Simulation summary

Q: What does r2SCAN give for an O atom (bonded to 2 Ga and 1 Zn at 1.87 to 1.94 Å) in low-density amorphous structure of InGaZnO4 at 5.53 grams per cubic centimetre (quenched, defect-free, sample ID 4) (remark: such values missed their lab check; a learned potential made the glass)?
A: The ¹⁷O quadrupole coupling constant (C_Q) is 5.40 MHz and the asymmetry parameter of the nuclear quadrupole interaction is 0.57.